Compound; System; Theory; Remark; ⁷¹Ga NMR quadrupolar coupling parameter C_Q [MHz]; Asymmetry parameter η of the electric field gradient tensor
InGaZnO4 in a low-density amorphous state at 5.24 g/cm³; "Ga atom (bonded to 4 O; 2.62 Å from the defect) at interstitial H (charge -1; as a hydroxyl; nearest metals Zn at 2.4 Å, Zn at 2.4 Å, Ga at 2.6 Å, In at 2.9 Å and In at 3.5 Å)"; r²SCAN; "such values missed their lab check; a learned potential made the glass; it may ionize in a larger cell; metals trap two of the electrons, and in HSE06 such forms are almost never as stable as charge +1"; 11.2; 0.25